Calculations on the band of the antisymmetric Mo-F stretch of F bonded to Mo (2 modes per cell) at the reacting site after the step N-MoF5* + N2H4 → N-MoF4(NHNH2)* + HF (earlier: MoF6 binds at N-H and loses F as HF; one surface proton had also moved) on (0001) face of beta-Si3N4 carrying 6.0 NH2 sites and 6.0 NH sites per nm² (1.5 nm² surface cell) with DFT-PBEsol (remark: not checked against measurements; the product may have lower forms; less sure, as it couples to atoms that were held) yield an IIR per cell (E ⊥ surface) of 90 km/mol.

Calculations on the band of the Si-H stretch of SiH bonded to three Si (2 modes per cell) at the reacting site before the step Si-H* + MoO2Cl2 → Si-MoO2Cl* + HCl on H-passivated Si(100)-2×1 surface made up of H–Si–Si–H dimers (1.2 nm² surface cell) with DFT-PBEsol (remark: not checked against measurements) yield an IIR per cell (E ⊥ surface) of 28 km/mol.

Calculations on the band of the O-H stretch of OH bonded to Ru and Si (one mode per cell) at the reacting site after the step O-H* + Ru(EtCp)(dmpd) → O-Ru(EtCp)* + Hdmpd (dmpd = 2,4-dimethylpentadienyl) on α-cristobalite SiO2(101) surface with 4.9 single silanol groups per nm² (1.6 nm² surface cell) with rev-vdW-DF2 (remark: not checked against measurements; the product may have lower forms) yield an IIR per cell (E ⊥ surface) of 6.4 km/mol.

Calculations on the band of the bend of OH bonded to two Al (the highest in wavenumber of 4 such; one mode per cell) at the reacting site after the step O-H* + O-MoF5* → (O)2MoF4* + HF (earlier: MoF6 binds at O-H and loses F as HF) on hydroxyl-terminated α-Al2O3(0001) (15.3 μ-OH/nm²) (1.4 nm² surface cell) with r²SCAN+rVV10 (remark: not checked against measurements; the product may have lower forms) yield an IIR per cell (E ⊥ surface) of 0.3 km/mol.